Calculated properties

Calculations on gold on the nickel site (AuNi) (site 4 of 4) in tetragonal Sn₂Ni₉Sb (P4/mmm) (substitution level 1/36) with LDA yield a density of states within about 0.4 eV of the Fermi level of 0.598 states/eV per atom.